Simulation summary

a shorted capacitor of wurtzite Al0.67Sc0.33N (0001) between Pt(111) electrodes, 8 cation planes thick, ordered alloy with zigzag chains of the rarer cation, fcc Pt strained to fit the film, abrupt single-domain model, with Si in place of all the outermost cations at its top interface, at the bottom electrode; RPBE on r2SCAN+rVV10 geometries (remark: the same calculation in r2SCAN+rVV10 missed its lab check; an electrode reconstructed; includes any change in the interface's bonding); change in the electron barrier on polarization switching (pointing away from the electrode minus toward it): -0.38 eV
clean NiSi(010) (Pnma setting, b the shortest axis), surface Si atom (bonded to 4 Ni and Si, and to Cl of the adsorbate; level with the adsorbate-free surface's top heavy atom) beside intact adsorbed BCl3, 0.89 nm⁻² coverage; r2SCAN ΔSCF on r2SCAN+rVV10 geometries (remark: its lab check passed, but had no case like this; the thin slab distorts; the surface is metastable, as it has a lower form; at best metastable, as a reacted form is lower); core-level Si 2p3/2 binding energy (from the Fermi level, calibrated to one measured line): 99.88 eV; core-level Si 2p3/2 binding-energy shift (relative to the substrate's own line): 0.31 eV; initial-state part of the Si 2p3/2 shift (relative to the substrate's own line): 0.29 eV; final-state (screening) part of the Si 2p3/2 shift (relative to the substrate's own line): 0.02 eV
NbAl3 (I4/mmm), migration of the F interstitial, highest TS for 2D diffusion in the (001) plane, F coordination: 2 Al; DFT-r2SCAN; shortest F-Al distance: 1.75 Å; distance of F from the nearest ideal Al site: 1.36 Å; length of F's hop: 1.10 Å
bare W(110), reaction HfCp(NMe2)3 → Hf(C5H5)(NMe2)2* + NMe2* (HfCp(NMe2)3 = (cyclopentadienyl)tris(dimethylamido)hafnium) at a full inhibitor layer of ethanol (bound by EtOH → C2H5O* + ½ H2; 6.7 per nm²), less one molecule per cell,, 1.48 nm² cell, gas at 10 Pa; transition-state theory on r2SCAN+rVV10 (remark: not checked against measurements; a higher saddle may lie on the way; a product has no bond to the surface, and might desorb; an unconfirmed saddle; the product can fall back, so it assumes a further step that takes 1 s; the reference layer relaxed to a lower form; with estimated vibrations); log10 of the net rate per site in s⁻¹, ignoring competing reactions (150 °C): -37.3; log10 of the net rate per site in s⁻¹, ignoring competing reactions (250 °C): -31.6; log10 of the net rate per site in s⁻¹, ignoring competing reactions (350 °C): -28.6
Pca2_1 ZrO2:Si with 3.12% Si on the cation sublattice and 1.56% uncompensated O vacancies on the O sublattice, no applied stress, one SQS realization with cell contents Zr31SiO63; r2SCAN+rVV10 (remark: not checked against measurements); Hill bulk modulus: 197 GPa; Hill shear modulus: 99 GPa
gas-phase ion-pair formation e⁻ + ZnEt(NCO) → ZnEt⁺ + NCO⁻ + e⁻; B2GP-PLYP-D3(BJ)//ωB97X-D3(BJ) (remark: not checked against measurements); thermochemical threshold energy at 0 K: 8.00 eV
diamond cubic Si (Fd-3m), B on Si's site next to Zn on Si's site, net spin 1 μB at charge 0 and 0 μB at charge -1; DFT-HSE06 (remark: the spin is unsure; the carrier changes its orbital on the way; from an extrapolated curve; such barriers missed their lab check, and real ones can be far lower); classical capture barrier from the configuration-coordinate curves (electron capture at charge 0): 0.84 eV; Marcus capture barrier (electron capture at charge 0): 1.17 eV; Marcus capture barrier (hole capture at charge -1): 0.02 eV
antipolar orthorhombic (Pbca) ZrO2 doped with 12.5 cat.% Si, no applied stress, one SQS realization with cell contents Zr28Si4O64; DFT (LDA) (remark: not checked against measurements); shortest edge of the pseudocubic cell: 4.968 Å; middle edge of the pseudocubic cell: 5.036 Å; longest edge of the pseudocubic cell: 5.122 Å
t-Hf0.5Zr0.5O2 (101) slab in vacuum (P42/nmc, 5 cation layers), cations ordered in alternating Hf and Zr planes, 1 H2O added to each face of the 45 Å² surface cell, Miller indices for a 3.6 × 3.6 × 5.2 Å cell; r2SCAN+rVV10 (remark: not checked against measurements; sensitive to the arrangement of H); mean bond length of OH bound to 2 cations (at the face with the higher vacuum level): 2.20 Å; mean Bader charge of OH bound to 2 cations (at the face with the higher vacuum level): -0.70 e
gas-phase reaction BH2Br → BH + HBr; r2SCAN+rVV10//PBE0-D3(BJ) (remark: not checked against measurements); reaction enthalpy at 298 K: 453.4 kJ/mol
HfSi (Pnma), Hf monovacancy (VHf); RPBE + defect scattering theory (remark: not checked against measurements; only the initial slope, as a whole at.% may add far less; spin-orbit coupling would change it); residual resistivity in the dilute limit (averaged over directions): 87.4 μΩ cm per at.%
alpha-quartz SiO2 (P3221), F on O's site next to Ge on Si's site, charge +1, atom: O with 1 Si at 1.65 Å and 1 Ge at 1.70 Å, 1.7 Å from the defect; HSE06 ΔSCF on r2SCAN geometries (remark: such values missed their lab check); core-level O 1s binding-energy shift (relative to the perfect crystal): 1.46 eV